DFT results

rutile germanium(IV) oxide, P atom occupying an O lattice site, chemical potentials referenced to the elemental phases by hybrid DFT (HSE06) (remark: an unsure finite-size correction; not checked against measurements) → formation energy in the +7 charge state with the Fermi level at the valence band maximum -6.21 eV
aluminium nitride (AlN), Ru atom occupying an Al lattice site, charge +2, spin 1/2, about Cs symmetry, nucleus: Al with 4 N at 1.86 to 1.96 Å, 3.05 Å from the atom with the most spin, mean of 2 alike by DD-PBE0 on HSE06 geometries → ²⁷Al CQ 9.32 MHz, Voronoi atomic spin population ρ 0.003 electrons
a-InGaZnO (In:Ga:Zn = 2:1:2), O atom (bonded to 1 In, 1 Ga and 1 Zn; to 1 In, 1 Ga and 2 Zn without the defect; 2.80 Å from the defect) at interstitial H (charge +1; as a hydroxyl; nearest metals Ga at 2.4 Å, Zn at 2.4 Å, Ga at 2.9 Å, Zn at 3.0 Å and In at 3.3 Å) by HSE06 on r2SCAN geometries (remark: such values missed their lab check; a learned potential made the glass; the sign means little, as η is near 1) → ¹⁷O quadrupolar coupling constant C_Q 4.78 MHz
fluorine-terminated (101) surface of α-cristobalite SiO2 with 4.9 F atoms/nm², C atom (in C9H17N2Zr; bonded to H, 2 C and Zr; one of 5 alike) of reacted ZrCp(NMe2)3 (split into C9H17FN2Zr (with F from the slab, with no bond to the surface) and C2H6N (on Si)), coverage 0.61 × 10¹⁴ cm⁻² by r2SCAN+rVV10 (remark: other products may be lower) → C-H bond distance 1.08 angstrom, bond length d(C-C) 1.42 angstrom, C-Zr bond distance 2.51 angstrom, z coordinate relative to the highest non-hydrogen atom of the slab without adsorbate 3.0 angstrom
Si3H8 adsorbed on Si-terminated CoSi2(111) precovered with 3.6 CO per nm², 1.12 nm² cell by rev-vdW-DF2 → maximum Si-H bond length within the adsorbate 1.50 angstrom, longest Si-Si bond length in the adsorbate 2.36 angstrom
perovskite BaTiO3 with 4 Ba replaced by Na and 4 Ti by Nb in a supercell of 8 formula units, single quasirandom supercell relaxed to zero stress, Cc, pseudocubic axes ordered a ≤ b ≤ c by r2SCAN+rVV10 (remark: this method missed its lab check; the cell is polar, so this may be a frozen ferroelectric's response; its force constants are noisier than usual) → soft-mode frequency along the a axis 38 1/cm, soft TO mode frequency for E ∥ b 96 1/cm, wavenumber of the soft transverse optical phonon polarised along c 96 1/cm, relative contribution of the soft mode to the lattice dielectric constant along a 0.42, fraction of the b-axis ionic permittivity due to the soft mode 0.16, Δε_soft/ε_ion along c 0.16
shorted Hf0.5Zr0.5O2-based FeCAP (Pca21 phase, (111) orientation) with Pt(111) electrodes, 6 cation planes thick, ordered alloy, fcc Pt strained to fit the film, abrupt single-domain model, polarization counted from cubic fluorite, with La in place of all the outermost cations and 1/2 O removed for each outermost cation at its top interface, polarized away from the top interface, at the interface that the polarization points toward by r2SCAN+rVV10 (remark: not checked against measurements) → height of the first electrode layer above the film's outermost cations 2.79 angstrom, buckling Δz of the first electrode plane 0.31 angstrom, Q_Bader/A of the electrode's nearer half -1.39 e/nm², mean Bader charge q_Bader of the film's outermost O -1.22 e, greatest out-of-plane protrusion of the film's O atoms past its interfacial cation layer 0.85 angstrom
amorphous InZnO_x (In/Zn = 5/1), In atom (bonded to 5 O; 3.42 Å from the defect) at an O vacancy (charge +2; the missing O was bonded to 3 In and 1 Zn; nearest metals In at 2.2 Å, In at 2.3 Å, Zn at 2.7 Å, In at 2.7 Å and In at 3.4 Å) by DFT (r2SCAN) (remark: such values missed their lab check, which had only other elements; a learned potential made the glass) → nuclear quadrupole interaction constant C_Q(¹¹⁵In) 313 MHz, quadrupolar asymmetry 0.37
HF-mediated In–P bond scission in the InP model cluster In(OH)2(H2O)-PH2 in water, 1 M etchant, no further explicit water, pathway beginning with the metal binding the incoming group by LC-ωPBE-D3(BJ)/SMD//B3LYP-D4 (remark: this method missed its lab check; the change with temperature is unreliable; the metal has fewer neighbors than in many solids, so may react far more easily than its film; the metal may hold too few waters; ωB97M-V's barriers on metals are below measured ones) → log10 k (Eyring, per bond, k in s⁻¹, 80 °C, 1 M etchant) -0.9
CH3CH2CH2CH on the (001) face of Al/Cu-terminated η2-CuAl in the b < c < a setting by rev-vdW-DF2 (remark: this method missed its lab check) → energy of formation from CH4(g) and H2(g) 2.48 eV
Si(100) slab with I surface coverage of 13.5 atoms per square nanometre, built from the bare p(2×2) surface with buckled dimers, reaction I(g) → I(surface), simulation cell with a 1.18 nm² cross-section parallel to the surface by HSE06//r2SCAN+rVV10 (remark: r2SCAN+rVV10 missed its lab check on metals; a rebuilt layer, which a real surface needn't reach) → mean differential reaction energy over the range from zero to this coverage -1.82 eV
4H-SiC [P63mc], Ga on Si's site next to interstitial O, 4H polytype, charge 0, spin 1/2, on the quasi-cubic site of Si, about Cs symmetry, nucleus: Ga with 3 C at 1.94 to 1.96 Å and 1 O at 2.01 Å, part of the defect, 2.45 Å from the atom with the most spin by DD-PBE0 on HSE06 geometries → ⁶⁹Ga quadrupolar coupling constant CQ 89.3 MHz, Voronoi atomic spin population ρ 0.009 electrons
reaction Ni(tmeda)* → Ni(CH3N(CH2)CH2CH2N(CH3)CH3)* + H* on Al-terminated NiAl(100), tmeda: tetramethylethylenediamine by optB88-vdW//rev-vdW-DF2 (remark: this method puts whole depositions too far uphill) → reaction energy relative to isolated adsorbed species, without coadsorbate interactions -0.80 eV
initially bare GaAs(110), after adsorbing 2.2 O per nm², reaction 1/2 O2(g) → O(surface), 1.35 nm² cell by HSE06//r2SCAN+rVV10 (remark: r2SCAN+rVV10 missed its lab check on metals; a rebuilt layer, which a real surface needn't reach) → mean differential reaction energy over the range from zero to this coverage -2.36 eV, incremental reaction energy, averaged from 0.7 per nm² up to this coverage -2.78 eV
titanium (Ti) [P6_3/mmc], free-standing [10-10] NW (diameter 0.59 nm), 8 atoms per unit cell by RPBE on rescaled r2SCAN geometries (remark: this method missed its lab check on elements' work functions; partly reconstructed from the ideal cut) → work function 3.18 eV
beta-Si3N4 [P63/m], Gd on Si's site by hybrid DFT (HSE06) (remark: this charge state isn't settled) → d_min(Gd–N), q = -3 2.12 angstrom, off-center distance of the Gd dopant, charge state -3 0.26 angstrom
the aqueous conversion of [As(C2H3O2)2(OH)] (trigonal pyramidal, singlet, ligand bound by 2 carboxyl O) to [As(C2H3O2)2(OH)(H2O)] (seesaw, singlet, ligand bound by 2 carboxyl O), balanced by liquid water; ligand, in any protonation state: acetate by ωB97M-V/SMD//B3LYP-D4 with no outer waters (remark: not checked against measurements) → standard Gibbs energy change at 25 °C 25.0 kJ/mol
amorphous InGaO_x (In/Ga = 1/5), O atom (bonded to 3 Ga; 2.56 Å from the defect) at an O vacancy holding one H (charge -1; as H on metal; the missing O was bonded to 4 Ga; nearest metals Ga at 1.4 Å, Ga at 1.8 Å, Ga at 2.3 Å, Ga at 2.5 Å and Ga at 3.3 Å) by DFT (r2SCAN) (remark: such values missed their lab check; a learned potential made the glass; it may ionize in a larger cell; metals trap two of the electrons, and in HSE06 such forms are almost never as stable as charge +1; the sign means little, as η is near 1) → ¹⁷O quadrupolar coupling constant C_Q -4.71 MHz, quadrupolar asymmetry 0.90
galena (PbS) [Fm-3m], interstitial Ag by r2SCAN+rVV10 → net atomic charge of Ag from Bader analysis, defect charge state +1 0.32 e
first transition state for cleavage of the Hf–O bond in the HfO2 cluster model Hf(OH)3-OHf(OH)3 by HF2⁻ in aqueous solution, 3 further explicit waters, etchant at 1 mol/L, a path on which the metal first binds the new group; at this point: Hf-F forms and H transfer by B3LYP-D4/C-PCM → Hf–O distance to the leaving group 2.200 angstrom, absolute value of the imaginary frequency 64 1/cm, length of the forming Hf–F bond 3.070 angstrom, attack angle relative to the bond to the leaving group 108 deg
titanium(IV) carbide (TiC) [Fm-3m], Cl_i diffusion, lowest-energy state has Cl occupying a C site with that C displaced, partial pressures of HCl and H2 both 1 bar, assuming dilute solution and no compound by r2SCAN + harmonic transition-state theory (remark: not checked against measurements; the lowest interstitial has a host atom off its site, which may take a high barrier to reach; the small cell strains the saddle, raising its energy; a lower path may have been missed) → log10 permeability in atoms/(m·s) at 100 °C -125.5, log10 permeability in atoms/(m·s) at 400 °C -61.3, log10 permeability in atoms/(m·s) at 800 °C -31.5
short-circuited TiN(111)/Pca2_1-Hf0.5Zr0.5O2(001)/TiN(111) heterostructure with each electrode terminated by its Ti plane, 8 cation planes thick, ordered alloy, rock-salt TiN strained to fit the film, abrupt single-domain model, polarization counted from cubic fluorite, with V in place of all the outermost cations and 1/2 O added for each outermost cation at its top interface, polarized toward the top interface, planes counted from the interface that the polarization points away from by r2SCAN+rVV10 (remark: not checked against measurements) → avg. cation Bader charge, cation plane no. 1 2.24 e, avg. cation Bader charge, cation plane no. 2 2.66 e, avg. cation Bader charge, cation plane no. 3 2.67 e, avg. cation Bader charge, cation plane no. 4 2.67 e, avg. cation Bader charge, cation plane no. 5 2.67 e, avg. cation Bader charge, cation plane no. 6 2.66 e
aqueous cleavage of the Ti-N bond of Ti(OOH)(OH)2-NHTi(OH)3 (a cluster model of titanium nitride in peroxide) by HF2⁻, 3 additional explicit waters, etchant concentration 1 mol/L, via initial coordination of the entering group to the metal by ωB97M-V/SMD//B3LYP-D4 (remark: this method missed its lab check; no saddle was found, so a constrained structure stands in for it; a structure keeps a stray imaginary mode; includes the metal's uptake of water; the metal may hold too few waters; forms with a further bridge, which can be much lower, were left out) → G_rel(TS2) at 25 °C (Ti–N bond rupture, isolated reactants = 0) -25.2 kJ/mol
amorphous InZnO_x (In/Zn = 1/3), Zn atom (bonded to 4 O; 2.70 Å from the defect) at interstitial H (charge -1; as a hydroxyl; nearest metals Zn at 2.3 Å, Zn at 2.5 Å, Zn at 2.7 Å, In at 2.7 Å and In at 2.7 Å) by HSE06 on r2SCAN geometries (remark: such values missed their lab check; a learned potential made the glass; it may ionize in a larger cell; metals trap two of the electrons, and in HSE06 such forms are almost never as stable as charge +1) → C_Q(⁶⁷Zn) 24.3 MHz
monoclinic ZrO2 [P21/c], Ge on Zr's site next to N on O's site, in its lowest form at each charge by hybrid DFT (HSE06) (remark: it may have changed its form; not checked against measurements) → formation energy at -2% (001) biaxial strain relative to the unstrained crystal, charge state -1, Fermi level at the valence band maximum -183 meV
the reaction (CH3)2NNH2* → CH3N(CH2)NH2* + H* on Mo(110) precovered with 2.3 (Cp) per nm², 1.75 nm² cell by harmonic transition-state theory on rev-vdW-DF2 (remark: this method missed its lab check on clean surfaces' barriers; may be too fast, as any rise to the separated fragments isn't counted) → 200 °C forward rate constant, log10(k/s⁻¹) 9.6, 300 °C forward rate constant, log10(k/s⁻¹) 10.1, 400 °C forward rate constant, log10(k/s⁻¹) 10.5
a-InGaZnO (In:Ga:Zn = 1:4:1), O atom (bonded to 1 In and 2 Ga; 3.86 Å from the defect) at interstitial H (charge -1; as H on metal; nearest metals Ga at 1.8 Å, In at 1.9 Å, Ga at 2.8 Å, Ga at 3.0 Å and Zn at 3.2 Å) by DFT (r2SCAN) (remark: such values missed their lab check; a learned potential made the glass; usually not the lowest form at this charge) → ¹⁷O quadrupolar coupling constant C_Q 6.38 MHz, quadrupolar asymmetry 0.20
ordered Ga0.5Al0.5Sb [P-4m2], interstitial Li atom, ordered phase of the alloy by HSE06 + a hydrogenic model with r2SCAN's band mass (remark: a lower state may be missing; spin-orbit coupling matters here, and is left out; this method missed its lab check) → (+/0) level relative to the valence band maximum 1.08 eV, (+/0) level's depth below the conduction band minimum 0.01 eV
α-Al2O3 [R-3c], Ca on Al's site next to Cl on O's site, charge +1, spin 1/2, about C1 symmetry, nucleus: Al with 6 O at 1.85 to 1.97 Å, 1.87 Å from the atom with the most spin by hybrid DFT (HSE06) (remark: the isotropic part lacks core polarization) → isotropic hyperfine parameter a for ²⁷Al -12.1 MHz, axial part b of the aluminum-27 hyperfine interaction (A∥ = A_iso + 2b) 0.78 MHz
titanium(III) nitride (TiN) [Fm-3m], ordered Cu-for-Ti substitution (1 per 8 Ti sites), R3m Ti7CuN8 cell, zero net charge, [100] tensile loading, transverse and shear stresses relaxed by DFT (r2SCAN) (remark: the cell distorts with no load, and only one orientation of that was followed) → strain energy at 9.4% tensile strain 68.3 meV per atom, strain energy at 10% tensile strain 74.5 meV per atom
N2H4* → NH2NH* + H* on Ir(111) already carrying 7.8 × 10¹⁴ Cl adatoms/cm², 1.03 nm² of surface per periodic cell by rev-vdW-DF2 (remark: this method missed its lab check on clean surfaces' barriers; the layer rearranges into a higher form than its reference, and a lower one may exist; the barrier may be too high, as the path starts above the reactants' lowest state; the search may have missed a lower arrangement of the layer) → activation energy (Ea) relative to the adsorbed reactant state 1.68 eV
MoSi2 [I4/mmm], Hf on Mo's site, rich limits set by the pure elements or spontaneous vacancies, ignoring other compounds by optB86b-vdW on r2SCAN geometries (remark: not checked against measurements; may not be converged with the cell's size) → dissolution energy of Hf from bulk Hf (Mo-rich) 0.99 eV, dissolution energy of Hf from bulk Hf (Si-rich) -0.39 eV